Simulation summary

## copper iron selenide Cu4FeSe4 [I-42m, No. 121]
r²SCAN results
site-projected magnetic moment of Fe: 3.31 μB
site-projected magnetic moment of Se: 0.06 μB

## Ca-Au-Al compound CaAuAl3 [I4mm, No. 107]
r²SCAN results
ω_p: 5.54 eV
root-mean-square Fermi velocity: 8.24 ×10⁵ m/s
product of electrical resistivity ρ and carrier mean free path λ: 13.7 ×10⁻¹⁶ Ω m²
ħω_p,min: 5.52 eV
plasma frequency along the direction where it is highest: 5.56 eV
ρ_0λ along the best axis: 13.7 ×10⁻¹⁶ Ω m²